Calculated properties

With r²SCAN+rVV10, we obtain for Sb(TeO3)Cl (space group Pnma) a formation energy of -1.3 eV per atom.

Calculations on a Zr6O2N(011) slab (space group Pnnm) (Zr2O termination above Zr2N) with r²SCAN yield a tensile surface stress averaged over directions of 1.3 N/m.

With r²SCAN+rVV10, we obtain for the (100) surface of TlF (space group Pbcm) (ending in Tl over F, from the bulk band edges) an ionization potential of 5.8 eV.

With r²SCAN+rVV10 with HSE06 band edges, we obtain for a H_i center in As2Se3 (arsenic triselenide) (space group Pnma) (remark: The perfect crystal gains by a distortion that a defect or a carrier set off in another calculation, so it is probably unstable at 0 K, and these numbers are for the undistorted form) a transition level above valence band (+1/-1) of 0.88 eV and a transition level below conduction band (+1/-1) of 0.40 eV.

With r²SCAN, we obtain for an intermetallic NaAu2(111) slab (space group Fd-3m) (half a layer of Au termination above Na) a surface energy of 0.8 J/m².

Calculations on Ba2PtCu (space group R3m) with r²SCAN+rVV10 yield an exfoliation energy of 34.4 meV/Å², an exfoliation energy of 148 meV/atom, a layer states at Fermi level of 0.79 per eV per atom, a layer work function of 2.86 eV and a layer thickness between outermost nuclei of 3.97 Å.

With HSE, we obtain for a Cu_Mg center in α-magnesium sulfate a transition level above valence band (+1/0) of 0.04 eV, a transition level below conduction band (+1/0) of 7.75 eV, a transition level above valence band (0/-1) of 3.97 eV and a transition level below conduction band (0/-1) of 3.82 eV.

Calculations on an intermetallic Y2Ni2In(001) slab (space group Cmmm) (Ni2In termination above 2 Y and, on the other side, 2 Y termination above Ni2In) with r²SCAN yield a mean surface energy of 1.52 J/m² and a mean tensile surface stress averaged over directions of 1.1 N/m.

Calculations on Mg3CdTe4 (space group P-4m2) with r²SCAN+rVV10 yield a volume of 34 Å³ per atom.

With r²SCAN with HSE06 band edges, we obtain for Sn vacancy in half-Heusler HfNiSn (space group F-43m) (remark: further charges may be stable) a transition level above valence band (+2/+1) of 0.02 eV, a transition level below conduction band (+2/+1) of 0.44 eV, a transition level above valence band (+1/0) of 0.22 eV and a transition level below conduction band (+1/0) of 0.25 eV.

Calculations on Li on Hg's site in Cu2HgGeSeS3 (space group Cm) (in the growth that favours it most) with r²SCAN with HSE06 band edges yield a formation energy with Fermi level in mid gap of 0.22 eV.

With r²SCAN+U, we obtain for a NiS3O9(010) slab (space group Cc) (half a layer of Ni termination above O, from the bulk band edges) an ionization potential of 8.7 eV.